At the G0W0 with the Wannier-Mott model (from r²SCAN) level, Mg4ZnSe5 (R3m) (remark: with the binding by the Wannier-Mott model) shows a theoretical E_g^opt (G0W0+BSE) of 3.51 eV and a G0W0-BSE energy of the first direct exciton of 3.51 eV.

According to r2SCAN, ordered Mg0.75Zn0.25Se (I-42m, tetragonal) has a volume of 25.3 Å³ per atom.

According to r2SCAN, Sc6CoTe2 (P-62m, hexagonal) has a volume of 21.7 Å³ per atom.

According to r²SCAN+rVV10, the (021) surface of SrPtIn4 (Cmcm, orthorhombic) has an electron work function of 3.34 eV.

At the r2SCAN level, SrMg2P2 (P-3m1, trigonal) shows a volume of 23.2 Å³ per atom.

At the r²SCAN+rVV10 level, AgGa2AsSe2 (I-4m2, tetragonal) shows a lattice thermal conductivity along the a axis at 300 K from the Boltzmann transport equation with r2SCAN of 2.23 W/(m·K), a component of the lattice thermal conductivity tensor along b at 300 K (DFT-r2SCAN, BTE) of 2.23 W/(m·K), a lattice thermal conductivity along the c axis at 300 K (BTE, r2SCAN) of 0.77 W/(m·K), a phonon mean-free-path at a normalised accumulated thermal conductivity of 0.5 at 300 K (Peierls–Boltzmann equation, r²SCAN) of 9.7 nm, a mean κ_lat at 300 K with no phonon–isotope scattering (r2SCAN phonon BTE) of 1.76 W/(m·K) and a relative weight of four-phonon processes in the scattering of heat-conducting phonons at 300 K (r2SCAN Boltzmann transport) of 26.0 %.

At the r²SCAN+rVV10 level, the (110) surface of CuMg2AlSe4 (Pmn21) shows a specific surface energy of 0.50 J m-2.

According to r²SCAN+rVV10, Mg2ZnTe3 (Imm2) has a formation energy of -0.85 eV atom⁻¹.